First-principles data

Calculations on HF adsorbed on Ru(0001) precovered with 9.8 O per nm² (1.02 nm² cell) with optB88-vdW//rev-vdW-DF2 (remark: the same calculation in rev-vdW-DF2 missed its lab check on clean surfaces; it binds differently on the clean surface) yield a change in adsorption energy from the clean surface (positive if weaker) of -0.25 eV. Calculations on atomic H adsorbed on Mo(110) precovered with 1.7 PhEt per nm² (1.75 nm² cell, PhEt: ethylbenzene) with rev-vdW-DF2 (remark: this method missed its lab check on clean surfaces; the search may have missed a lower arrangement of the layer; the clean surface's cell may differ in width) yield a change in adsorption energy from the clean surface (positive if weaker) of 0.00 eV. Calculations on Rh(CH2CHCH2)3 on CH2CHCH2-precovered Rh(111) (1.9 CH2CHCH2/nm²) (1.57 nm² cell) with r2SCAN+rVV10//rev-vdW-DF2 (remark: the same calculation in rev-vdW-DF2 missed its lab check on clean surfaces; it may split as it lands; the slab's lower magnetic state isn't used; it binds differently on the clean surface) yield a change in adsorption energy from the clean surface (positive if weaker) of 0.21 eV.